First-principles data

r2SCAN run on Mn₄Rh₃Pt [P4/mmm] finished: density = 10.79 g/cm³, energy above competing phases = 15 meV/atom, cohesive energy = 4.87 eV/atom, states at Fermi level = 1.03 per eV per atom
r2SCAN run on SrCr₂O₄ [Pmmn] finished: energy of formation = -2.68 eV/atom